First-principles data

NbO10P2Ta (space group Amm2) | DFT-HSE06 | V/N 13.4 Å³ per atom
O2SbY2 (space group I4/mmm) | DFT-HSE06 | V/N 19.5 Å³ per atom
CrRh4 (space group I4/m) | SevenNet-0 (machine-learned potential) | V/N 13.8 Å³ per atom
H6InRb3 (space group Fm-3m) | WC | V/N 18.8 Å³ per atom
delafossite CoO2Pd, +1% uniaxial strain along [0001] | DFT-r2SCAN | V/N 10.3 Å³ per atom
AuLaS2 (space group Pmma) | r2SCAN+SOC | V/N 25.4 Å³ per atom
GeMg4Mn4Si3 (space group I4mm), +1.5% uniaxial strain along [110] | DFT-PBEsol (remark: not the ground state) | V/N 15.3 Å³ per atom
PdTa3 (space group Cmmm) | DFT-HSE06 | V/N 17.1 Å³ per atom
PtSr2Zn3 (space group R-3m) | DFT-HSE06 | V/N 21.8 Å³ per atom
FeInRh2 (space group P4/mmm) | SevenNet-l3i5 (machine-learned potential) (remark: doubtful: it relaxed to a cell whose proportions differ from the given one's by over 8%) | V/N 15.5 Å³ per atom
Mg3Hg2SSe4 (space group R3m) | HISS | V/N 26.5 Å³ per atom
Ge2PdPtS4Se2 (space group Cm) | rVV10 | V/N 23.2 Å³ per atom
Cs5H3F2 (space group C2/m), -2.4% biaxial strain in the (001) plane | DFT-PBEsol | V/N 27.6 Å³ per atom
HfLuO6Sb (space group P312) | DFT-PBEsol | V/N 12.8 Å³ per atom
GeO2SiSr6 (space group Imm2), at 2 GPa | DFT (LDA) | V/N 23.2 Å³ per atom
ZnIn2O2Se2 (space group C2) | DFT-HSE06 | V/N 21.8 Å³ per atom
Ag3Mg2Nb (space group P4/mmm) | DFT-r2SCAN | V/N 17.7 Å³ per atom
Hg3STe3Zn (space group R3m), -1.2% biaxial strain in the (11-20) plane | DFT-r2SCAN | V/N 30.7 Å³ per atom
GaTiZr4 (space group P4/mmm) | DFT-HSE06 | V/N 20.9 Å³ per atom
Ba3OS2Se2Si (space group Cm) | r2SCAN+D3(BJ)-ATM | V/N 29.0 Å³ per atom
Al5Mn (space group P-62m), +1% biaxial strain in the (0001) plane | DFT-r2SCAN | V/N 14.3 Å³ per atom
Al3In4P2Sb5 (space group R3m) | DFT-HSE06 | V/N 29.8 Å³ per atom
CuLiPt2 (space group Pmmm) | DFT-PBEsol | V/N 13.3 Å³ per atom
AlAu2Mg (space group P4/mmm) | DFT-HSE06 | V/N 16.9 Å³ per atom